DFT results

| Crystal | Space group | Case | Theory | Magnetization M [Bohr magnetons per atom] |
|---|---|---|---|---|
| alpha-Sr2CrO4 | I4/mmm | - | LDA | 0.27 |
| Fe4Co3PdB4 | Amm2 | shear strain of +3.6% between the [100] and [010] directions | BEEF-vdW | 0.87 |